Formula  Space group  Method  Plasma frequency ω_p [eV]  v_F,rms [×10⁵ m/s]  ρ·λ [×10⁻¹⁶ Ω m²]  ω_p,min [eV]  max. plasma freq. [eV]  Best-axis ρλ [×10⁻¹⁶ Ω m²]
Mn3Cr9S16  R3m  r²SCAN  0.32  0.80  414  0.14  0.38  302
VPd₆In  P4/mmm  r²SCAN  3.13  3.02  17.5  1.80  3.61  13.7
NbRu3P2  Pmc21  r²SCAN  2.02  1.93  24.9  1.29  2.45  18.6
TiCoPt₂  I4/mmm  r²SCAN  4.62  5.16  13.1  4.12  5.48  8.92
Co₂NiGa  Cmcm  r²SCAN  2.67  2.33  17.6  2.09  3.03  14.3
Rh2Zn3Sn2  P63/mmc  r²SCAN  5.52  6.99  11.7  4.29  6.05  9.75
LaYScZn  P4mm  r²SCAN  3.68  4.53  17.2  0.73  4.48  11.7
Zr₂Pd₄Zn₃  C2/m  r²SCAN  3.24  4.36  21.7  2.26  3.77  16.2
Na₄CdTl₃  P4̄m2  r²SCAN  3.41  7.07  31.7  3.02  3.59  28.4
ordered Hf₀.₅Ti₁.₅N  P3̄m1  r²SCAN  2.69  1.99  14.9  2.46  2.80  14.1
Gd₄Zn₃Si₅  Pmm2  r²SCAN  2.69  4.56  34.4  2.45  2.90  31.2
Sc₅SiSe₄  I4/m  r²SCAN  4.00  5.04  16.4  3.62  4.67  13.2